Formula; Symmetry; Case; Method; Remark; net spin moment [μB/atom]
FeIr2Zn; R-3m, No. 166; parallel spin configuration; HSE; -; 0.99
MoGeO4; P-421m, No. 113; -; r²SCAN; -; 0.33
FeI3; C2/m; -; r²SCAN; -; 1.25
CrPtF6; P-31c, No. 163; using the CoPtF6 cell parameters; GGA-PBEsol; -; 0.50
TaPtCoZn; F-43m; -; PBEsol+SOC; not the ground state; 0.37
CaTiH5; Imma; -; HSE; -; 0.14
Ca2OsBiO6; R-3, No. 148; -; GGA-PBEsol; doubtful: the cell isn't fully relaxed; 0.29
VNi6Ge6; P6/mmm, No. 191; using the HfNi6Ge6 cell parameters; GGA-PBEsol; -; 0.15
Mn2O3; R-3, No. 148; -3% biaxial strain in (0001), no Poisson relaxation; GGA-PBEsol; -; 1.30
TiCoCu; I4mm; +2.4% biaxial strain in the (001) plane, other dimensions held; r²SCAN; -; 0.24
Co2Pd2Ni3; Imm2; -; GGA-PBEsol; -; 0.89
Ir4Mn; C2/m; at 8 GPa; r²SCAN; -; 0.00
C10H10FeN4O10; P-1, No. 2; at 4.5 GPa; mTASK; -; 0.11
PtFe4Ni3; C2; -; HSE; -; 1.90
Sr2CuCrO3S; Pmmn, No. 59; parallel spin configuration; r²SCAN; -; 0.38
Ca2CoTeO6; P21/c; spins ferromagnetic; N12; -; 0.30